{"compound": "MoO3Y", "space_group": "Pnma", "method": "r²SCAN", "largest atomic magnetic moment [Bohr magnetons]": 1.50, "μ_0M_s [T]": 0.00, "energy of the lowest non-ferromagnetic order relative to the ferromagnetic state [meV per magnetic atom]": -156}